Simulation summary

Within HSE06 on r²SCAN geometries, an O atom (bonded to 1 In, 2 Ga and 1 Zn; 3.50 Å from the defect) at interstitial H (charge +1; as a hydroxyl; nearest metals Ga at 2.5 Å, In at 2.7 Å, In at 2.9 Å, Zn at 3.1 Å and Ga at 3.1 Å) in amorphous In-Ga-Zn oxide (In:Ga:Zn = 2:3:1) (remark: such values missed their lab check; a learned potential made the glass) is found to have a ¹⁷O quadrupole coupling constant (C_Q) of -3.24 MHz. Within r²SCAN, LiF (space group Fm-3m) (in tension along [110], other stresses relaxed) is found to have a minimum acoustic wave modulus ρv_min² (10% strain in tension) of 16.5 GPa and a minimum acoustic wave modulus ρv_min² (12.5% strain in tension) of 10.0 GPa.